formula, symmetry, case, theory, result
AlHg2AgSe4, #121, -, HSE06+D3, net magnetization 0.00 Bohr magnetons per atom
Sc4AsS3, #139, -, r2SCAN, ρph(300 K) along the best-conducting direction (r2SCAN) 26.48 uOhm cm
NbYO4, #141, -, HSE06, formation energy per atom -3.20 eV/atom
AuCo2CuO4, #187, temperature: 300, r²SCAN+U, "lattice thermal conductivity along the most conductive direction at room temperature (BTE, r2SCAN+U) 80.77 W m⁻¹ K⁻¹; average lattice thermal conductivity of the isotopically pure crystal at room temperature (BTE, r2SCAN+U) 66.26 W m⁻¹ K⁻¹; four-phonon contribution to the total scattering rate of heat-carrying phonons at room temperature (BTE, r2SCAN+U) 7.2 %; r2SCAN+U BTE phonon MFP at 50% thermal conductivity accumulation at room temperature 82.5 nm; lattice thermal conductivity along the a axis at room temperature from the Boltzmann transport equation with r2SCAN+U 80.77 W m⁻¹ K⁻¹; κ_lat,b (300 K, BTE, r²SCAN+U) 80.77 W m⁻¹ K⁻¹"